Calculated properties

- Pm-3m BaSnO3(100) on P4mm BaTiO3(100): r2SCAN+rVV10 with HSE06 band edges valence-band offset (BaSnO3 minus BaTiO3) -0.468 eV, conduction-band offset (BaSnO3 minus BaTiO3) -1.17 eV